Calculated properties

PBE predicts that CrMoO₆ (space group No. 25) has a cell volume per atom of 15 Å^3/atom.